First-principles data

PBEsol predicts that Co4P6N12O (No. 217) (remark: not the ground state) has a total magnetic moment per atom of 0.52 μB per atom.